{"formula": "low-cristobalite SiO2(101) carrying 4.9 single silanol (≡Si–OH) sites per nm²", "case": "etch step (*O)3Si(NH2) + HF(g) → (*O)2SiF(NH2) + *OH (HF breaking the Si-O back bond), in-plane cell area of 1.63 nm²", "xc": "RPBE//r2SCAN+rVV10", "remark": "r2SCAN+rVV10 missed its lab check on barriers; a higher saddle may lie on the way", "E_act (adsorbed reactants → TS) [eV]": 1.59, "ΔETS vs. isolated reactants [eV]": 1.02, "back-reaction barrier [eV]": 0.15}
{"formula": "Si(111), with one F on each top Si atom", "case": "etch step (*Si)SiF3 + HF(g) → *SiH + SiF4(g) (HF breaking the last Si-Si back bond; once the site has reacted with 2 F2), 1.15 nm² cell", "xc": "RPBE//r2SCAN+rVV10", "remark": "r2SCAN+rVV10 missed its lab check on barriers; a lower path may exist; an adsorbed atom starts beneath the surface", "E(TS) − E(adsorbed state) [eV]": 1.46, "ΔETS (relative to the separated reactants) [eV]": 1.72, "reverse activation energy from the adsorbed products [eV]": 3.88, "overall barrier including desorption (largest rise from any state to a later one) [eV]": 1.72}
{"formula": "H/Si(001)-(2×1), H-covered everywhere but the reaction site", "case": "reaction SiH3Cl(g) → SiH2Cl* + H* (dissociative adsorption) at the two atoms of one dimer (bare Ge and bare Ge), surface supercell of 2.36 nm²", "xc": "rev-vdW-DF2//r2SCAN+rVV10", "remark": "r2SCAN+rVV10 missed its lab check on barriers", "barrier height referenced to the adsorbed state [eV]": 0.47, "energy of the transition state above the separated reactants [eV]": 0.14, "reverse barrier height Eb,rev [eV]": 1.70, "energetic span δE, max(Ej − Ei) with state j after state i [eV]": 0.47}
{"formula": "bare (110) face of tungsten", "case": "reaction SiMe2(nOct)(NMe2) → C12H28NSi* + H* (by C-H scission; SiMe2(nOct)(NMe2) = (dimethylamino)dimethyl(octyl)silane), supercell area of 1.48 nm²", "xc": "r2SCAN+rVV10", "remark": "this method missed its lab check on barriers; crowded by its periodic images", "surface reaction barrier starting from the adsorbed state [eV]": 0.31, "saddle-point energy relative to the isolated reactants [eV]": -1.95}
{"formula": "H-covered 4H-SiC(000-1) surface with steps one bilayer high", "case": "reaction SiCl2(g) + H* → SiHCl2* (insertion in a surface bond) at a surface Si atom at a step's edge, surface supercell of 2.62 nm²", "xc": "ωB97M-V//r2SCAN+rVV10 with a CCSD(T) cluster correction", "remark": "not checked against measurements", "barrier height referenced to the adsorbed state [eV]": 1.01, "energy of the transition state above the separated reactants [eV]": 0.40, "reverse barrier height Eb,rev [eV]": 2.00}
{"formula": "hydroxylated alpha-Al2O3 (0001) surface with 15.3 bridging OH groups per square nanometre", "case": "reaction O-H* + O-SiH3* → (O)2SiH2* + H2 (later ligand exchange; following O-H* + SiH3(NiPr2) → O-SiH3* + HNiPr2; the grafted Si is bonded to one O of the surface), surface supercell of 1.37 nm²", "xc": "r2SCAN+rVV10", "remark": "this method missed its lab check on barriers", "barrier height [eV]": 1.37, "reverse activation energy from the adsorbed products [eV]": 1.70}
{"formula": "amorphous TiO2 with 4.1 OH/nm²", "case": "reaction C5H13O2Si* + H* → C3H8 + C2H6O2Si* at a full inhibitor layer of trimethoxy(propyl)silane (bound by Si(nPr)(OMe)3 + H* → SiC5H13O2* + CH4O; 2.0 per nm²), supercell area of 1.46 nm²", "xc": "rev-vdW-DF2//r2SCAN+rVV10", "remark": "r2SCAN+rVV10 missed its lab check on layers' densities and losses; a higher saddle may lie on the way; one patch of a glass that a learned potential made; other bonds change too", "activation energy Ea [eV]": 1.88}
{"formula": "a-SiCN:H with 21 at.% H (modeled as Si46N32C26H28)", "case": "reaction Si-C + H2O → Si-OH + H-C of one molecule with one Si-C bond, one bond chosen for a low TS, 1.92 Å long, coordination 2 N + 2 C at the attacked Si and 1 H + 3 Si at the leaving C, angles to the bond at that C 84°, 111°, 113°", "xc": "PBE0-D3(BJ) on r2SCAN+rVV10 geometries", "remark": "barely checked against measurements; the glass is a bond-switching model; other bonds change too; this glass's gap and easiest reactions may be those of defects; probably about 0.2 eV too low, to judge by coupled cluster on molecules; the highest of 2 saddles; a higher saddle may lie on the way", "activation energy relative to the molecule's lowest-energy state next to the bond [eV]": 0.52}
{"formula": "AlN(10-10) fully covered by NH2 on the top Al sites and H on the top N sites, one per site", "case": "reaction N-AlMe(OiPr)* + H → N-AlMe* + iPrOH (ligand's removal by a hydrogen atom; following N-H* + AlMe2(OiPr) → N-AlMe(OiPr)* + CH4; the grafted Al is bonded to one N and one NH2 of the surface), surface supercell of 0.93 nm²", "xc": "r2SCAN+rVV10", "remark": "not checked against measurements", "barrier height referenced to the adsorbed state [eV]": 0.65, "energy of the transition state above the separated reactants [eV]": 0.36, "reverse activation energy from the adsorbed products [eV]": 0.03, "overall energy barrier including desorption (largest rise from any state to a later one) [eV]": 0.97}
{"formula": "bare (0001) face of ruthenium", "case": "reaction Hf(OtBu)4 → Hf(OtBu)3* + OtBu* (Hf(OtBu)4 = tetrakis(tert-butoxo)hafnium), supercell area of 1.57 nm²", "xc": "optB88-vdW//r2SCAN+rVV10", "remark": "r2SCAN+rVV10 missed its lab check on barriers; a lower path may exist; crowded by its periodic images; the saddle may be that of another motion", "surface reaction barrier starting from the adsorbed state [eV]": 0.45, "saddle-point energy relative to the isolated reactants [eV]": -1.93}
{"formula": "SiO2 glass with six Si atoms per OH group (represented by Si36O75H6)", "case": "reaction Si-OH + NH3 → Si-NH2 + H2O of one molecule with one Si-OH bond, at one 1.61 Å bond selected for a low transition-state energy, attacked Si coordinated by 4 O, leaving O by 1 H and 1 Si, Si–O–H angle 125°", "xc": "rev-vdW-DF2 on r2SCAN+rVV10 geometries", "remark": "barely checked against measurements; the glass is a bond-switching model; other bonds change too; probably about 0.2 eV too low, to judge by coupled cluster on molecules; includes the molecule's move from another atom, where it may react more easily", "activation energy relative to the molecule's lowest-energy state next to the bond [eV]": 1.08}
{"formula": "bare Cu(111)", "case": "reaction AlCl3 → AlCl2* + Cl*, 0.88 nm² cell", "xc": "r2SCAN+rVV10", "remark": "this method missed its lab check on barriers", "surface reaction barrier starting from the adsorbed state [eV]": 0.18, "saddle-point energy relative to the isolated reactants [eV]": -1.44}
{"formula": "borophosphosilicate glass with three B and two P to 14 Si (modelled as Si28B6P4O75)", "case": "reaction Si-O + NH3 → Si-NH2 + H-O of one molecule with one Si-O bond, mean over 3 typical bonds", "xc": "r2SCAN on r2SCAN+rVV10 geometries", "remark": "barely checked against measurements; the glass is a bond-switching model; probably about 0.2 eV too low, to judge by coupled cluster on molecules; at some sites a higher saddle may lie on the way; at some sites it includes the molecule's move from another atom, where it may react more easily", "activation energy relative to the molecule's lowest-energy state next to the bond [eV]": 2.33}
{"formula": "clean InN (11-20) facet", "case": "reaction Sc (adatom) + In (top layer) → Sc (top layer) + In (adatom) (an adatom's exchange into the top layer), surface supercell of 1.40 nm²", "xc": "RPBE//r2SCAN+rVV10", "remark": "not checked against measurements", "Ea (relative to an intermediate) [eV]": -0.11, "reverse barrier height Eb,rev [eV]": 3.37, "energetic span δE, max(Ej − Ei) with state j after state i [eV]": 0.06}
{"formula": "clean Si(001)-2×1", "case": "reaction SiH4(g) → SiH3* + H* (dissociative adsorption; SiH3 goes to the As atom and H to the Si atom) at the two atoms of one dimer (bare Si and bare As), 2.36 nm² cell", "xc": "rev-vdW-DF2//r2SCAN+rVV10", "remark": "r2SCAN+rVV10 missed its lab check on barriers", "barrier height referenced to the adsorbed state [eV]": 0.40, "energy of the transition state above the separated reactants [eV]": 0.29, "reverse barrier height Eb,rev [eV]": 1.46, "energetic span δE, max(Ej − Ei) with state j after state i [eV]": 0.40}
{"formula": "Ge(111):H (1 H per top Ge)", "case": "etch step (*Ge)3GeH + H2O(g) → (*Ge)3Ge(OH) + H2(g) (H2O replacing H), in-plane cell area of 1.25 nm²", "xc": "HSE06-D3(BJ)//r2SCAN+rVV10 with a CCSD(T) cluster correction", "remark": "r2SCAN+rVV10 missed its lab check on barriers", "E_act (adsorbed reactants → TS) [eV]": 2.09, "ΔETS vs. isolated reactants [eV]": 1.99, "reverse activation energy relative to the adsorbed products [eV]": 1.98, "overall energy barrier (largest increase from any state to a subsequent one, including desorption) [eV]": 2.09}
{"formula": "(0001) surface of GaN, hydrogen-terminated away from the reaction site", "case": "reaction NH2* + H* → NH3(g) (recombinative desorption) at two neighbouring top atoms (B-NH2 and Ga-H), 0.75 ML H coverage, 1.05 nm² surface cell", "xc": "HSE06-D3(BJ)//r2SCAN+rVV10", "remark": "r2SCAN+rVV10 missed its lab check on barriers; the reference surface relaxed to a lower form", "barrier height [eV]": 1.47, "reverse activation energy from the adsorbed products [eV]": 0.56, "overall energy barrier including desorption (largest rise from any state to a later one) [eV]": 2.27}
{"formula": "β-Si3N4 (0001) surface with NH2 and NH densities of 6.0 and 6.0 nm⁻², respectively", "case": "reaction N-H* + N-SiH2(NHtBu)* → (N)2SiH2* + tBuNH2 (later ligand exchange; following N-H* + SiH2(NHtBu)2 → N-SiH2(NHtBu)* + tBuNH2; the grafted Si is bonded to one NH of the surface), surface supercell of 1.50 nm²", "xc": "ωB97M-V//r2SCAN+rVV10 with a CCSD(T) cluster correction", "remark": "r2SCAN+rVV10 missed its lab check on barriers", "barrier height [eV]": 2.10, "reverse activation energy from the adsorbed products [eV]": 1.81}
{"formula": "clean strained-Si (001) surface (2×1, +1.5% in-plane strain)", "case": "reaction Al (second layer) + Si (top layer) → Al (top layer) + Si (second layer) (direct exchange between the top two layers; the two bonded atoms swap places directly, with no adatom or vacancy to help), surface supercell of 2.44 nm²", "xc": "rev-vdW-DF2//r2SCAN+rVV10", "remark": "not checked against measurements; a bare dimer is flat rather than buckled in some state; on this stretched face a flat dimer may be lower", "barrier height [eV]": 1.43, "reverse barrier height Eb,rev [eV]": 1.79}
{"formula": "amorphous MoO3 with 4.1 OH per nm² (a model of molybdenum's native oxide)", "case": "reaction Ru(EtCp)(NC4H4) → C11H12NRu* + H* (by C-H scission; Ru(EtCp)(NC4H4) = (ethylcyclopentadienyl)(pyrrolyl)ruthenium), 1.46 nm² cell", "xc": "HSE06-D3(BJ)//r2SCAN+rVV10", "remark": "r2SCAN+rVV10 missed its lab check on barriers; from a constrained structure, not a true saddle; its electronic state is in doubt; one patch of a glass that a learned potential made", "surface reaction barrier starting from the adsorbed state [eV]": 3.55, "saddle-point energy relative to the isolated reactants [eV]": 2.21}
{"formula": "wurtzite CoO(0001) with 5.7 bridging OH per nm² (a model of cobalt's native oxide)", "case": "reaction aniline → NHPh* + H* (by N-H scission), 1.40 nm² cell", "xc": "r2SCAN+rVV10", "remark": "this method missed its lab check on barriers; a lower path may exist; includes a rearrangement of the surface", "surface reaction barrier starting from the adsorbed state [eV]": 0.94}
{"formula": "hydroxylated monoclinic ZrO2(-111), with 4.5 bridging OH per nm²", "case": "reaction O-H* + Ru(EtCp)(NC4H4) → O-Ru(EtCp)* + pyrrole (Ru(EtCp)(NC4H4) = (ethylcyclopentadienyl)(pyrrolyl)ruthenium), 1.33 nm² cell", "xc": "ωB97M-V//r2SCAN+rVV10", "remark": "r2SCAN+rVV10 missed its lab check on barriers; a higher saddle may lie on the way; a lower path may exist", "surface reaction barrier starting from the adsorbed state [eV]": 2.02, "saddle-point energy relative to the isolated reactants [eV]": 0.21}
{"formula": "amorphous phase of GeS2", "case": "reaction Ge-S + H2O → Ge-OH + H-S of one molecule with one Ge-S bond, mean from a sample of 3 typical bonds", "xc": "rev-vdW-DF2 on r2SCAN+rVV10 geometries", "remark": "barely checked against measurements; a learned potential made the glass; probably about 0.2 eV too low, to judge by coupled cluster on molecules; a higher saddle may lie on the way; at some sites a higher saddle may lie on the way; at some sites it includes the molecule's move from another atom, where it may react more easily", "activation energy relative to the molecule's lowest-energy state next to the bond [eV]": 0.88}
{"formula": "amorphous InGaZnO4 with 6.9 OH/nm²", "case": "reaction O-SiH2(NHtBu)* + H2O → O-SiH2(OH)* + tBuNH2 (co-reactant's ligand exchange; following O-H* + SiH2(NHtBu)2 → O-SiH2(NHtBu)* + tBuNH2; the grafted Si is bonded to one O of the surface), surface supercell of 1.16 nm²", "xc": "ωB97M-V//r2SCAN+rVV10", "remark": "r2SCAN+rVV10 missed its lab check on barriers; one patch of a glass that a learned potential made", "barrier height referenced to the adsorbed state [eV]": 0.57, "energy of the transition state above the separated reactants [eV]": -0.07, "reverse activation energy from the adsorbed products [eV]": 0.93, "overall energy barrier including desorption (largest rise from any state to a later one) [eV]": 0.63}